(110) W4Nb5 surface (I4/mmm), 13.7 Å film by HSE -> calculated E_g 0.00 eV